Calculated properties

spin-polarised G₀W₀@r2SCAN predicts that bunsenite (NiO) (start: r²SCAN) has a margin from the conduction edge up to the lowest empty d level by G0W0 from r2SCAN of 0.23 eV.

spin-polarised G₀W₀@r2SCAN predicts that BaCoTeO6 (#149) (start: r²SCAN) has a margin from the conduction edge up to the lowest empty d level by G0W0 from r2SCAN of 0.00 eV.

spin-polarised G₀W₀@r2SCAN predicts that MgCr2S4 (#227) (start: r²SCAN) has a margin from the conduction edge up to the lowest empty d level by G0W0 from r2SCAN of 0.00 eV.